DFT results

At the r²SCAN+rVV10 level, AgTlCsCl3 in P21/m shows a first-neighbor distance r(Ag–Cl) of 2.50 Å, a first-neighbor distance r(Tl–Cl) of 2.97 Å and a first-neighbor distance r(Cs–Cl) of 3.41 Å.
At the DFT-r2SCAN level, GaZnMg in P-6m2 shows a first-neighbor distance r(Zn–Ga) of 2.48 Å and a first-neighbor distance r(Mg–Ga) of 2.97 Å.
According to DFT-r2SCAN, IrNiYSi2 in I-4m2 has a first-neighbor distance r(Ir–Si) of 2.36 Å, a first-neighbor distance r(Ni–Si) of 2.36 Å and a first-neighbor distance r(Y–Si) of 3.06 Å.
According to r²SCAN+rVV10, C12H14N2O2S in P21 has a first-neighbor distance r(C–S) of 1.69 Å.